DFT results

NaS (Cmce, No. 64), under +1.5% shear between [100] and [010]; GGA-PBEsol (remark: doubtful: it relaxed to a cell whose proportions differ from the given one's by over 8%); calculated smallest direct gap 1.762 eV